Calculated properties

O3-NaCoO2 in R-3m, -0.5% biaxial strain in the (0001) plane by DFT (LDA) => calculated band gap 0.85 eV
ordered Sn0.375Si0.625 in P-43m, cubic by revPBE => calculated band gap 0.57 eV